Calculated properties

r2SCAN+rVV10 gives a-Se-Sb-As (27 at.% Sb and 18 at.% As, balance Se) (remark: a learned potential made the glass; this method failed its lab check; its conductivities tend to be low) a kAF (T = 600 K) of 0.163 W m-1 K-1. r2SCAN+rVV10 gives a-Si-Al-O (cation ratio Si:Al = 77:23) (remark: a learned potential made the glass; the cells have voids; this method failed its lab check; its conductivities tend to be low) a kAF (T = 600 K) of 1.14 W m-1 K-1. r2SCAN+rVV10 gives amorphous Zn60Sn32Al8 oxide (remark: a learned potential made the glass; this method failed its lab check; its conductivities tend to be low) a kAF (T = 100 K) of 0.451 W m-1 K-1, a kAF (T = 150 K) of 0.589 W m-1 K-1, a kAF (T = 200 K) of 0.683 W m-1 K-1, a kAF (T = 250 K) of 0.747 W m-1 K-1, a kAF (T = 400 K) of 0.845 W m-1 K-1 and a kAF (T = 500 K) of 0.874 W m-1 K-1. r2SCAN+rVV10 predicts that amorphous Zr54Ta27Ti19 oxide (remark: a learned potential made the glass; this method failed its lab check; its conductivities tend to be low) has a kAF (T = 100 K) of 0.431 W m-1 K-1, a kAF (T = 150 K) of 0.611 W m-1 K-1, a kAF (T = 200 K) of 0.744 W m-1 K-1, a kAF (T = 250 K) of 0.841 W m-1 K-1, a kAF (T = 400 K) of 0.998 W m-1 K-1 and a kAF (T = 500 K) of 1.05 W m-1 K-1. r2SCAN+rVV10 predicts that amorphous Ge39As22Te39 (remark: a learned potential made the glass; this method failed its lab check; its conductivities tend to be low) has a kAF (T = 600 K) of 0.163 W m-1 K-1. r2SCAN+rVV10 predicts that a-(Ge0.1Te0.9)O2 (remark: a learned potential made the glass; this method failed its lab check; its conductivities tend to be low) has a kAF (T = 600 K) of 0.593 W m-1 K-1. r2SCAN+rVV10 predicts that a-Si36.2Al5.4O14N44.4 (remark: a learned potential made the glass; this method failed its lab check; its conductivities tend to be low) has a kAF (T = 600 K) of 1.72 W m-1 K-1. r2SCAN+rVV10 gives amorphous Zr36La26Nb23Y15 oxide (remark: a learned potential made the glass; this method failed its lab check; its conductivities tend to be low) a kAF (T = 100 K) of 0.437 W m-1 K-1, a kAF (T = 150 K) of 0.604 W m-1 K-1, a kAF (T = 200 K) of 0.723 W m-1 K-1, a kAF (T = 250 K) of 0.805 W m-1 K-1, a kAF (T = 400 K) of 0.933 W m-1 K-1 and a kAF (T = 500 K) of 0.971 W m-1 K-1.